Computed values

crystal; symmetry; method; calculated electronic band gap [eV]
HfZrSn2As2; P4mm; HSE12s; 0.00
Ru2Pt; I4/mmm; HSE03+SOC; 0.00